Computed values

1. baddeleyite-type HfO2, pair made of F at an interstitial site and O-site F, charge +1, spin 1/2, on the O site with 3 Hf at a mean 2.08 Å, about C1 symmetry, nucleus: Hf with 7 O at 2.06 to 2.20 Å, 2.16 Å from the atom with the most spin: r²SCAN on HSE06 geometries (remark: a lower, rearranged state exists; the isotropic part lacks core polarization) Hf-177 isotropic HFCC -19.1 MHz, ¹⁷⁷Hf dipolar HFC A_dip (A∥ = A_iso + 2A_dip) -0.77 MHz
2. HfZrO4 [Pc], Si on Hf's site, polar orthorhombic phase, Hf and Zr in alternate (001) planes, charge +1, spin 1/2, about C1 symmetry, nucleus: Hf with 7 O at 2.04 to 2.22 Å, 2.04 Å from the atom with the most spin: DFT-HSE06 (remark: the isotropic part lacks core polarization) Hf-177 isotropic HFCC -26.7 MHz, ¹⁷⁷Hf dipolar HFC A_dip (A∥ = A_iso + 2A_dip) 0.59 MHz